Calculated properties

compound & space group & case & theory & remark & result \\
\hline
Langmuir–Hinshelwood step BH3* + F* → BH2* + HF* on the (321) surface of Mo precovered with 10.8 F per nm² & - & 1.11 nm² cell & r²SCAN+rVV10//rev-vdW-DF2 & the same calculation in rev-vdW-DF2 missed its lab check on clean surfaces' barriers; the layer rearranges into a higher form than its reference, and a lower one may exist & transition-state energy relative to the separately adsorbed reactants 1.30 eV \\
reaction 3 WOF4(g) + 3/2 (CH3)2NNH2(g) → W(s) + 2 WF6(g) + 3 CO(g) + 6 H2(g) + 3/2 N2(g) & - & - & optB88-vdW//rev-vdW-DF2 & this method missed its lab check, putting depositions too far uphill & ΔE_el for the reaction 6.21 eV; free energy of reaction, ΔG_r, at 200 °C and a partial pressure of 1 bar for each gas -0.14 eV; free energy of reaction, ΔG_r, at 300 °C and a partial pressure of 1 bar for each gas -1.16 eV; free energy of reaction, ΔG_r, at 400 °C and a partial pressure of 1 bar for each gas -2.20 eV \\
p(2×2) asymmetric-dimer reconstruction of clean Si(100) & - & Zr atom (bonded to 4 N, and to 2 Si of the surface) of intact adsorbed Zr(NEtMe)4, coverage 0.42 per nm² & r²SCAN+rVV10 & partly dissociated, with a bond stretched by over 18% & shortest Zr–N bond length 2.06 angstrom; longest Zr-N bond distance 2.44 angstrom; minimum adsorbate–substrate bond length d(Zr–Si) 2.97 angstrom; longest adsorbate–surface Zr–Si bond 3.21 angstrom; height above the topmost non-hydrogen atom of the adsorbate-free surface 2.0 angstrom \\
the aqueous conversion of [WO(C4H4O6)(OH)(H2O)] (distorted square pyramidal, doublet, ligand bound by 1 alcohol O and 1 carboxyl O, protonated at alcohol O and carboxyl O) to [WO(C4H5O6)(OH)2(H2O)2] (octahedral, doublet, ligand bound by 1 carboxyl O, protonated at alcohol O ×2 and carboxyl O) & - & balanced by liquid water; ligand, in any protonation state: L-tartrate & LC-ωPBE-D3(BJ)/SMD//B3LYP-D4 with no outer waters & not checked against measurements & standard Gibbs energy change at 25 °C 12.1 kJ/mol \\
As_Mo defect in a free-standing 2H-MoS2 monolayer & - & - & r²SCAN+rVV10 & not checked against measurements & formation energy when neutral (from solid As and bcc Mo) 5.79 eV \\
bare Au(111) & - & ordered monolayer of the phosphonic acid C6H2F5O3P (R-PO(OH)2 → RPO3H* + ½ H2, R = pentafluorophenyl), 3.43 molecules per nm², 2 per cell & rev-vdW-DF2 & without the herringbone reconstruction & mean molecule–substrate bond count 2 per molecule; average length of the bonds between the molecule's oxygen and surface gold 2.32 angstrom \\
an intermediate of the gas-phase ligand exchange AlF3 + SnCl4 → AlClF2 + SnCl3F & - & singlet, with both the old and the new bonds & PBE0-D3(BJ)//ωB97X-D3(BJ) & not checked against measurements & enthalpy relative to the separated reactants at 298 K -68.8 kJ/mol \\
gaseous SeH(NEt2)⁻ & - & doublet, in loosely held pieces, anion of: (diethylamido)hydridoselenium & ωB97X-D3(BJ) & - & Hirshfeld charge of the selenium atom -0.76 e; unpaired spin population on selenium from Hirshfeld analysis 0.02 \\
monoclinic hafnium(IV) oxide & #14 & H in an interstitial position complexed with a substitutional Zr impurity at the Hf site (H_i–Zr_Hf), charge 0, spin 1/2, about C1 symmetry, nucleus: Hf with 7 O at 2.04 to 2.26 Å, 5.67 Å from the atom with the most spin & HSE & hardly checked against measurements for such a metal; this charge is never the stable one; the isotropic part lacks core polarization & hafnium-177 hyperfine interaction tensor eigenvalue closest to zero 7.97 MHz; ¹⁷⁷Hf HFC principal value A_ii (second largest in magnitude) 8.46 MHz; ¹⁷⁷Hf principal hyperfine coupling constant (largest in magnitude) 8.73 MHz \\
the aqueous cleavage of the Si-N bond of Si(OPO(OH)2)(OH)2-NHSiH3 (a cluster model of nitride in phosphoric acid) by HF with H3PO4 & - & 3 further explicit waters, etchant at 1 mol/L, its parts already together, associative path & LC-ωPBE-D3(BJ)/SMD//B3LYP-D4 & this method missed its lab check & Gibbs free energy of the third intermediate (adduct) relative to the separated reactants at 25 °C -46.4 kJ/mol; ΔG_TS4 relative to the sum of the isolated reactants (Si-N scission, T = 25 °C) -14.3 kJ/mol; Gibbs free energy of the product complex relative to the separated reactants at 25 °C -89.0 kJ/mol \\
pristine cobalt (0001) substrate & - & O atom (bonded to H, and to 3 Co of the surface) of intact adsorbed OH, coverage 1.19 per nm² & r²SCAN ΔSCF on r²SCAN+rVV10 geometries & - & O 1s BE (vs. E_F, one-point calibration to experiment) 531.60 eV \\
4H-SiC:S (P63mc, [S] = 1.3×10²¹ cm⁻³, 2.78% of Si sites) & - & periodic array of neutral dopants, site beside 4 C (hexagonal), at the undoped r2SCAN lattice, site symmetry m, no spin-orbit coupling & HSE06 on r²SCAN geometries & not checked against measurements; another form is close in energy, and other methods may prefer it & change in energy on doping of the fourth-lowest level of the split conduction band edge 0.612 eV; percentage spectral weight of the fourth-lowest split CBM level 13 % \\
SF6 adsorbed on the clean Cu(100) surface & - & coverage 0.99 per nm², reacted: split into SF3 (unbound) and 3 × F (on Cu), 3 S-F bonds opened & rev-vdW-DF2 & the same calculation in r2SCAN+rVV10 missed its lab check; other products may be lower & energy of reactive adsorption from the gas phase, negative for exothermic adsorption -2.56 eV \\
hydroxylated α-Al2O3(0001) (15.3 bridging OH/nm²) & - & band of the rock of CH3 bonded to Si (the 3rd highest in wavenumber of 3 such; one mode per cell) at the reacting site after the step O-H* + O-SiMe2(NMe2)* → (O)2SiMe2* + HNMe2 (earlier: SiMe2(NMe2)2 binds at O-H and loses NMe2 as HNMe2), 1.4 nm² cell & r²SCAN+rVV10 & not checked against measurements; the product may have lower forms & IR band intensity per simulation cell (electric field along the surface normal) 0.1 km/mol \\
HCOOH* dissociation to CHOH* + O* on C2H5/Ru(10-15) with 5.9 C2H5 species/nm² & - & 1.35 nm² cell & r²SCAN+rVV10//rev-vdW-DF2 & not checked against measurements; the layer rearranges into a higher form than its reference, and a lower one may exist; the layer rearranges into a lower form than its reference; the layer has a lower arrangement that the search missed; the search may have missed a lower arrangement of the layer & reaction energy for separately adsorbed reactants and products -0.62 eV \\
gas-phase ion-pair formation e⁻ + Ta(OMe)3 → Ta(OMe)2⁺ + OCH3⁻ + e⁻ & - & - & CCSD(T)//ωB97X-D3(BJ) & not checked against measurements; a ground state's spin is unsure & reaction threshold energy from thermochemistry at 0 K 9.99 eV \\
tetragonal strontium titanium trioxide & - & substitutional Pd impurity at the Ti site (Pd_Ti), charge -1, spin 1/2, about C1 symmetry & DD-PBE0 on HSE06 geometries & some of the distortion may be the host's own & total oxygen spin population 0.30 electrons; total palladium spin population 0.61 electrons; total strontium spin population -0.01 electrons; total titanium spin population 0.09 electrons \\
TiO2 & P42/mnm & rutile-type structure, in tension along [001], other stresses relaxed & r²SCAN & past the first instability in r2SCAN & volume change at 1% tensile strain 0.3 %; volume change at 2.5% tensile strain 0.8 %; volume change at 5% tensile strain 1.5 %; volume change at 7.5% tensile strain 2.3 %; volume change at 10% tensile strain 3.0 %; volume change at 12.5% tensile strain 3.9 % \\
C-type scandium sesquioxide & - & Mn hopping between interstitial positions, path: the lowest for long-range travel, charge +3 & GGA-PBEsol & a rival form or path lies close; the supercell may bias an open shell's anisotropy; not checked against measurements & lowest slope of migration energy vs. tensile biaxial strain in the (001) plane among hop orientations -226 meV/%; maximum ∂E_m/∂ε_biax over orientations, (001) plane, tensile strain positive 49 meV/%; min. dE_m/dε over orientations (uniaxial stress ∥ [110], tensile ε > 0) -164 meV/%; highest change in migration barrier per unit tensile strain over all orientations, uniaxial stress along [110] 54 meV/% \\
gallium monoarsenide & - & Li in an interstitial position complexed with a substitutional Cu impurity at the Ga site (Li_i–Cu_Ga), charge -1, atom: As with 1 Cu at 2.42 Å, 3 Ga at 2.43 to 2.46 Å and 1 Li at 2.69 Å, 2.4 Å from the defect & HSE06 ΔSCF on r²SCAN geometries & such values missed their lab check; one k-point can split like atoms by about 0.3 eV & As 3d BE shift vs. pristine crystal -0.57 eV \\
near-interface oxygen vacancy in a-ZrO2/a-SiO2 & - & 4.7 Å into the amorphous ZrO2 from interface 2, at a site bonded to 2 Zr & TASK & one site in one model; includes a wider rearrangement of the stack; not converged with the cell's size; an unsure charge correction; a lower structure may be missing; the same calculation in HSE06 missed its lab check & U_eff = E(q+1) + E(q−1) − 2E(q) at q = +1 -0.26 eV \\
amorphous indium zinc oxide with an atomic In:Zn ratio of 5:1 & - & O atom (bonded to 4 In; 3.12 Å from the defect) at an O vacancy (charge 0; the missing O was bonded to 1 In and 2 Zn; nearest metals Zn at 1.6 Å, Zn at 1.6 Å, In at 1.8 Å, In at 3.1 Å and In at 3.6 Å) & HSE06 on r²SCAN geometries & such values missed their lab check; a learned potential made the glass; the sign means little, as η is near 1 & ¹⁷O quadrupole coupling constant (C_Q) -1.76 MHz \\
ordered Hf0.5Zr0.5O2 & #65 & H in an interstitial position (H_i) & HSE & this charge state isn't settled & nearest-neighbor H-Hf distance (charge state -4) 2.05 angstrom; nearest-neighbor H-Hf distance (charge state -5) 2.11 angstrom \\
ordered Mg0.25Zn0.75Se & #215 & Mo in an interstitial position (Mo_i), an ordered alloy & DD-RSH-CAM & a lower state may be missing; this method missed its lab check on levels & E_ZPL (hole capture, initial charge +1) 1.96 eV; relaxation energy for hole capture in charge state +1 0.33 eV; mean energy of the phonons coupled to hole capture by a centre of charge +1 26 meV; lower bound on the Huang–Rhys factor S for hole capture in charge state +1 13.0; classical barrier for nonradiative hole capture in charge state +1 2.02 eV; PL peak position for radiative hole capture by the +1 charge state 1.63 eV \\
Si–O bond cleavage in the silicon oxynitride cluster model Si(OH)3-OSi(NH2)3 by OH⁻ in aqueous solution & - & 3 further explicit waters, etchant at 1 mol/L, associative path & ωB97M-V/C-PCM//B3LYP-D4 & this method missed its lab check; the change with temperature is unreliable & log10 of the per-bond transition state theory rate in s⁻¹ at 80 °C in 1 M etchant 3.7 \\
4H-carborundum & - & substitutional Be impurity at the C site (Be_C), 4H polytype, charge +4, on the C site with 4 Si at 1.89 Å, atom: Be with 3 C at 1.83 Å and 6 Si at 2.31 to 2.39 Å, part of the defect & HSE06 ΔSCF on r²SCAN geometries & such values missed their lab check, which had only other elements & Be 1s XPS chemical shift vs. Be on the Si site (q = -2) 5.06 eV \\
Al(CH3CH(CH2)CH3)2(Me-amd) adsorbed on Al-terminated θ-CuAl2(001) & - & Me-amd: N,N'-dimethylacetamidinate & detailed balance with unit sticking on r²SCAN+rVV10//rev-vdW-DF2 & the same calculation in rev-vdW-DF2 missed its lab check on binding energies & log10(k_d/s⁻¹) for desorption at 200 °C -0.2 \\
second transition state in the aqueous oxidation of the Si-Si bond of Si(OH)3-SiH2F (a cluster model of silicon) by peracetic acid & - & 3 further explicit waters, etchant at 1 mol/L, multistep oxidation; at this point: Si-O forms, Si-Si breaks and O-O breaks & ωB97M-V/SMD//B3LYP-D4 & - & Si-Si WBO (bond to leaving group) 0.71; central Si atomic charge (IAO) 1.47 e; IAO charge q(Si) of the leaving atom 0.94 e; Wiberg index for the partially formed Si-O bond 0.24 \\
N(CH3)2-precovered (3.9 nm⁻²), Si-terminated TaSi2(10-12) with adsorbed TaI5 & - & 1.53 nm² cell & rev-vdW-DF2 & an adsorbed state may be short-lived; it may split as it lands & longest Ta-I bond length in the adsorbate 2.74 angstrom \\
the aqueous cleavage of the Si-N bond of Si(OH)3-NHSi(CH3)3 (a cluster model of SiCN) by HF with H3O⁺ & - & 3 further explicit waters, etchant at 1 mol/L, its parts already together, associative path & ωB97M-V/SMD//B3LYP-D4 & this method missed its lab check & free energy of the pre-reaction complex with respect to the isolated reactants at 25 °C -9.3 kJ/mol; Gibbs free energy change at 25 °C from the separated reactants to transition state 1 (Si-F bond-forming step) 7.9 kJ/mol; ΔG(INT) vs. separated reactants (adduct, 25 °C) -40.2 kJ/mol; ΔG_TS2 relative to the free reactants (Si-N breaking, T = 25 °C) -9.5 kJ/mol; Gibbs free energy of the product complex relative to the separated reactants at 25 °C -93.6 kJ/mol \\
SiO2/4H-SiC(1-100) & - & Si on C's site (charge +1; spin moment 1 μB; 0.3 Å into the amorphous SiO2 from the interface; nearest its centre are Si at 0.0 Å, O at 1.6 Å and Si at 2.2 Å) in a stack & PBEsol on HSE06 geometries & atoms' shifts narrowly missed their lab check; one small model of the interface & defect-induced initial-state O 1s core-level shift for one atom 1.6 Å from the defect center 0.39 eV; defect-induced initial-state Si 2p core-level shift for one atom 2.2 Å from the defect center 0.26 eV; defect-induced initial-state Si 2p core-level shift for one atom 2.3 Å from the defect center 0.63 eV; defect-induced initial-state Si 2p core-level shift for one atom 2.4 Å from the defect center 0.64 eV; defect-induced initial-state Si 2p core-level shift for one atom 2.8 Å from the defect center 0.59 eV; defect-induced initial-state C 1s core-level shift for one atom 3.0 Å from the defect center 0.82 eV \\
reaction CN* → C* + N* on Sc/Si-terminated ScSi(010) (axes c < a < b) & - & - & harmonic transition-state theory on optB88-vdW//rev-vdW-DF2 & the same calculation in rev-vdW-DF2 missed its lab check on barriers & log10 of the forward rate constant in s⁻¹ at 200 °C -8.3; log10 of the forward rate constant in s⁻¹ at 300 °C -4.7; log10 of the forward rate constant in s⁻¹ at 400 °C -2.2 \\